DFT results

With DFT (r2SCAN), we obtain for Ir5 Nb3 (Cmmm) a shear modulus G of 145 GPa and a Young's modulus (Y) of 373 GPa.